DFT results

HfSiC2 [P3m1] / PBEsol / electron effective mass 0.34 electron masses
AlB2-type YB2 / LDA / density of states within about 0.2 eV of the Fermi level 0.332 states/eV per atom / mean Fermi velocity 5.946 10⁵ m/s